With DFT-r2SCAN, we obtain for the (311) surface of ThHf2O6 (space group Pbcn) (against: GaN) a depth of the valence band maximum below the vacuum level in semilocal DFT of 7.12 eV and an electron affinity (semilocal DFT) of 1.80 eV.
Calculations on As2ClFGe2S6(001) (space group P-1) with r²SCAN+rVV10 yield a depth of the valence band maximum below the vacuum level in semilocal DFT of 7.04 eV and an electron affinity (semilocal DFT) of 4.70 eV.
With r²SCAN+rVV10, we obtain for La6O12W(0001) (space group R-3) (against: Si) a depth of the valence band maximum below the vacuum level in semilocal DFT of 5.77 eV and an electron affinity (semilocal DFT) of 2.22 eV.
Calculations on Ba4Cs3K3O12Ta2(001) (space group C2/m) with r²SCAN+rVV10 yield a depth of the valence band maximum below the vacuum level in semilocal DFT of 1.76 eV and an electron affinity (semilocal DFT) of -1.21 eV.
Calculations on the (10-2) surface of BaMg(PO4)F (space group P21/c) with DFT-r2SCAN (remark: about 1.0 eV less on a face of like energy) yield a depth of the valence band maximum below the vacuum level in semilocal DFT of 6.97 eV and an electron affinity (semilocal DFT) of 1.26 eV.
With r²SCAN+rVV10, we obtain for the (001) surface of CrMoO6 (space group P-1) a depth of the valence band maximum below the vacuum level in semilocal DFT of 8.93 eV and an electron affinity (semilocal DFT) of 6.82 eV.
With r²SCAN+rVV10, we obtain for BLaO3(01-18) (space group R-3c) (atoms: as cut) a depth of the valence band maximum below the vacuum level in semilocal DFT of 5.58 eV and an electron affinity (semilocal DFT) of 0.44 eV.
Calculations on the (0001) surface of Ga2AlGe3As3O18 (space group P312) with r²SCAN+rVV10 yield a depth of the valence band maximum below the vacuum level in semilocal DFT of 9.59 eV and an electron affinity (semilocal DFT) of 6.70 eV.
With r²SCAN+U, we obtain for the (01-12) surface of Ba3Mo2O9 (space group R-3c) (against: GaAs) a depth of the valence band maximum below the vacuum level in semilocal DFT of 6.15 eV and an electron affinity (semilocal DFT) of 2.97 eV.
Calculations on CdFHO(0001) (space group P-3m1) with r²SCAN+rVV10 yield a depth of the valence band maximum below the vacuum level in semilocal DFT of 8.25 eV and an electron affinity (semilocal DFT) of 5.58 eV.
Calculations on GaInO6Te(110) (space group P42nm) with r²SCAN+rVV10 (remark: about 0.7 eV more on a face of like energy) yield a depth of the valence band maximum below the vacuum level in semilocal DFT of 8.10 eV and an electron affinity (semilocal DFT) of 6.54 eV.
Calculations on the (110) surface of Cd4GeSi3SbAs7 (space group P1) (against: TiO2) with r²SCAN+rVV10 yield a depth of the valence band maximum below the vacuum level in semilocal DFT of 5.04 eV and an electron affinity (semilocal DFT) of 4.33 eV.
With r²SCAN+rVV10, we obtain for NbO5V(100) (space group Pnma) a depth of the valence band maximum below the vacuum level in semilocal DFT of 8.68 eV and an electron affinity (semilocal DFT) of 6.35 eV.
With r²SCAN+rVV10, we obtain for the (010) surface of Pb3ZrTi2O12 (space group P2/c) a depth of the valence band maximum below the vacuum level in semilocal DFT of 7.62 eV and an electron affinity (semilocal DFT) of 6.47 eV.
Calculations on Li2O6PbTe(11-20) (space group R3) with r²SCAN+rVV10 yield a depth of the valence band maximum below the vacuum level in semilocal DFT of 8.30 eV and an electron affinity (semilocal DFT) of 6.64 eV.
With r²SCAN+rVV10, we obtain for the (100) surface of SnMoO4F2 (space group P-1) a depth of the valence band maximum below the vacuum level in semilocal DFT of 9.52 eV and an electron affinity (semilocal DFT) of 6.26 eV.
Calculations on AlLiTe2(010) (space group Pna21) (against: water) with r²SCAN+rVV10 yield a depth of the valence band maximum below the vacuum level in semilocal DFT of 5.81 eV and an electron affinity (semilocal DFT) of 3.15 eV.
Calculations on the (0001) surface of Na2Ba4O5 (space group R-3m) with r²SCAN+rVV10 yield a depth of the valence band maximum below the vacuum level in semilocal DFT of 2.67 eV and an electron affinity (semilocal DFT) of -0.54 eV.
Calculations on Bi4CaO9(0001) (space group P-3) with r²SCAN+rVV10 yield a depth of the valence band maximum below the vacuum level in semilocal DFT of 7.53 eV and an electron affinity (semilocal DFT) of 7.33 eV.
With DFT-r2SCAN, we obtain for the (100) surface of SnSO4 (space group Pnma) (remark: about 1.5 eV less on a face of like energy; the crystal distorts in a learned potential) a depth of the valence band maximum below the vacuum level in semilocal DFT of 8.31 eV and an electron affinity (semilocal DFT) of 3.60 eV.
Calculations on Al2Cl8Hg3I16Sn6(001) (space group P-1) with r²SCAN+rVV10 yield a depth of the valence band maximum below the vacuum level in semilocal DFT of 7.78 eV and an electron affinity (semilocal DFT) of 5.81 eV.
With DFT-r2SCAN, we obtain for pyrochlore Ge2Lu2O7(211) (space group Fd-3m) (against: GaAs) (remark: a learned potential puts a cut that couldn't be used 0.41 J/m² lower) a depth of the valence band maximum below the vacuum level in semilocal DFT of 7.00 eV and an electron affinity (semilocal DFT) of 2.99 eV.
With r²SCAN+rVV10, we obtain for Mo3N2O14(010) (space group Imm2) a depth of the valence band maximum below the vacuum level in semilocal DFT of 8.70 eV and an electron affinity (semilocal DFT) of 6.41 eV.
Calculations on Cs2S4W(001) (space group Pnma) (against: water) with r²SCAN+rVV10 yield a depth of the valence band maximum below the vacuum level in semilocal DFT of 5.20 eV and an electron affinity (semilocal DFT) of 2.78 eV.
Calculations on Ac7Ga3N12ThZn(010) (space group P-1) with r²SCAN+rVV10 yield a depth of the valence band maximum below the vacuum level in semilocal DFT of 3.63 eV and an electron affinity (semilocal DFT) of 1.45 eV.
Calculations on the (001) surface of CsKLiCuTe2 (space group P-4m2) with r²SCAN+rVV10 yield a depth of the valence band maximum below the vacuum level in semilocal DFT of 1.35 eV and an electron affinity (semilocal DFT) of 0.10 eV.
With r²SCAN+rVV10, we obtain for CdMgP2S6(001) (space group C2) a depth of the valence band maximum below the vacuum level in semilocal DFT of 6.61 eV and an electron affinity (semilocal DFT) of 3.69 eV.
Calculations on the (100) surface of Sn3GeSe4 (space group Pm) (against: TiO2) with r²SCAN+rVV10 (remark: from the mean of two unlike faces) yield a depth of the valence band maximum below the vacuum level in semilocal DFT of 4.69 eV and an electron affinity (semilocal DFT) of 3.92 eV.
With r²SCAN+rVV10, we obtain for Mg3N4W(101) (space group I-42m) (remark: about 2.0 eV more on a face of like energy) a depth of the valence band maximum below the vacuum level in semilocal DFT of 4.43 eV and an electron affinity (semilocal DFT) of 1.01 eV.
Calculations on B5Bi2O12Tl(001) (space group Pnma) with r²SCAN+rVV10 yield a depth of the valence band maximum below the vacuum level in semilocal DFT of 7.68 eV and an electron affinity (semilocal DFT) of 5.21 eV.
With r²SCAN+rVV10, we obtain for BrF2In(010) (space group Cc) a depth of the valence band maximum below the vacuum level in semilocal DFT of 8.60 eV and an electron affinity (semilocal DFT) of 6.35 eV.
Calculations on the (010) surface of Cs2SnF4 (space group Pnma) with DFT-r2SCAN yield a depth of the valence band maximum below the vacuum level in semilocal DFT of 4.64 eV and an electron affinity (semilocal DFT) of 1.97 eV.